First-principles data

GGA-PBEsol predicts that Ni3Sn4 (space group C2/m) has a density of states within about 0.2 eV of the Fermi energy of 0.413 states/eV per atom. r²SCAN gives a thin (110)-oriented layer of copper(II) selenide (about 8 Å thick, with Te for the outermost Se) a density of states within about 0.2 eV of the Fermi energy of 1.256 states/eV per atom. GGA-PBEsol predicts that the (110) face of cubic MnAu2Al (space group Fm-3m, No. 225) (8.9 Å film) has a density of states within about 0.2 eV of the Fermi energy of 0.455 states/eV per atom, a spin polarisation in the vicinity of the Fermi level of -23.18 % and a maximum site-projected spin moment of 3.879 μB. GGA-PBEsol predicts that the (101) face of tetragonal KFe2As2 (space group I4/mmm, No. 139) (7.1 Å film) has a density of states within about 0.2 eV of the Fermi energy of 0.761 states/eV per atom, a spin polarisation in the vicinity of the Fermi level of -54.88 % and a maximum site-projected spin moment of 2.129 μB. r²SCAN gives the (001) face of fcc ruthenium (3.7 Å film) (remark: doubtful) a density of states within about 0.2 eV of the Fermi energy of 1.768 states/eV per atom. GGA-PBEsol predicts that the (001) surface of BeHg2Zn (space group P21) (18.8 Å film) has a density of states within about 0.2 eV of the Fermi energy of 0.311 states/eV per atom. GGA-PBE predicts that a thin (001)-oriented layer of lanthanum bismuthide (about 10 Å thick) (remark: doubtful) has a density of states within about 0.2 eV of the Fermi energy of 0.101 states/eV per atom. GGA-PBEsol gives orthorhombic Ti2HgSn (space group Pmmm, No. 47) a density of states within about 0.2 eV of the Fermi energy of 0.795 states/eV per atom and an average Fermi velocity of 2.909 10⁵ m/s. r²SCAN predicts that millerite (nickel(II) sulfide) has a density of states within about 0.2 eV of the Fermi energy of 0.428 states/eV per atom. revPBE predicts that monoclinic CoNiGeSi (space group P2_1, No. 4) has a density of states within about 0.2 eV of the Fermi energy of 0.449 states/eV per atom. PBE+rVV10L gives the (110) face of cubic gold (space group Im-3m, No. 229) (11.5 Å film) a density of states within about 0.2 eV of the Fermi energy of 0.305 states/eV per atom. GGA-PBE gives the (100) surface of Pt2GeSi (space group Pmn21) (7.3 Å film) a density of states within about 0.2 eV of the Fermi energy of 0.397 states/eV per atom. LDA gives the (001) face of B20 nickel monosilicide (space group P2_13, No. 198) (8.9 Å film) a density of states within about 0.2 eV of the Fermi energy of 0.307 states/eV per atom. LDA gives a thin (11-20)-oriented layer of HfSn (about 8 Å thick, with Li for the outermost Hf) a density of states within about 0.2 eV of the Fermi energy of 0.669 states/eV per atom. r²SCAN predicts that the (100) face of orthorhombic PdNiGeSi (space group Pmn2_1, No. 31) (8.4 Å film) has a density of states within about 0.2 eV of the Fermi energy of 0.414 states/eV per atom. r²SCAN gives tetragonal CaPd2As2 (space group I4/mmm, No. 139) a density of states within about 0.2 eV of the Fermi energy of 0.369 states/eV per atom.